With r2SCAN with independent particles and HSE06's gap, we obtain for Mg3Al2Si3O12 (space group Ia-3d) (gap: HSE06, wavelength: 589, thickness: 500) a polarization anisotropy of the absorption onset of 0.00 eV, an α(589 nm) of 0.00 per μm, a theoretical maximum solar cell efficiency for a film 500 nm thick of 0.0 %, an electronic contribution to the relative permittivity at the independent-particle level of 2.81 and an Abbe number V_d of 83.7. Calculations on CsK3LaBi3S8 (space group R-3m) with r2SCAN+rVV10 yield a ΔH_f of -1.24 eV atom⁻¹. Calculations on RbSbS3 (space group P21) with r²SCAN yield a net magnetic moment μ of 0.00 μB/atom. With r2SCAN+rVV10, we obtain for NaLiSiB3 (space group R-3m) a mean atomic volume of 13.8 A^3/atom.